DFT results

At the r²SCAN with HSE06 band edges level, substitutional Ti on the Nb site in Sc$_{11}$Nb$_3$O$_{24}$ [P1] (site 1a at 0.75 0.75 0.75, in the growth that favours it most) shows a formation energy with the Fermi level at midgap of -0.04 eV.